First-principles data

1. magnesium zinc oxide (MgZnO2) (P3m1), P3m1 order with 12% unlike pairs: rigid-ion Morse (force field) E_rel (reference: P3m1 ordering, 38% unlike pairs) 0.252 meV/atom